DFT results

crystal & symmetry & system & method & remark & result \\
\hline
tetragonal Hf5N4 & I4/m & - & DFT (PBEsol) & doubtful: the k-mesh, or the interpolation on it, may be too coarse & mean density of states in a window of roughly ±0.2 eV centred on EF 0.436 states/eV per atom \\
tetragonal K2CuCl3 & I4/mmm & - & DFT-LDA & - & electron effective mass 0.43 m_e \\
Co4IrNiAl2 & Cmmm & - & DFT (PBEsol) & - & magnetic moment 0.34 μ_B/atom \\
tetragonal GdCoPb5 & P4/mmm & +2% biaxial strain in (001), no Poisson relaxation & DFT (PBEsol) & - & mean nearest-neighbour distance 3.026 angstrom; smallest first-neighbour distance of gadolinium 3.415 angstrom; longest Gd bond length in the first coordination shell 3.417 angstrom \\
Sn2Ge5Se7 & R-3m & +3% biaxial strain in the (0001) plane & r2SCAN meta-GGA & - & strain energy Es 12.37 meV per atom; mean in-plane normal stress in the tension-positive convention 2.795 GPa \\
trigonal ordered Si0.25Ge0.75 & P3m1 & biaxially strained by +1.5% in the (0001) plane & r2SCAN meta-GGA & - & average volume per atom 22.6 Å^3/atom \\
monoclinic V10CuAu & C2/m & - & HSE06 hybrid DFT & - & mean density of states in a window of roughly ±0.4 eV centred on EF 0.662 states/eV per atom \\
trigonal Cs2CeCl6 & P-3m1 & - & SG4 & - & bulk modulus K 9 GPa \\